First-principles data

With r2SCAN, we obtain for Ga3Au4Ca2Ge (P-4m2) a formation enthalpy of -0.6 eV atom⁻¹.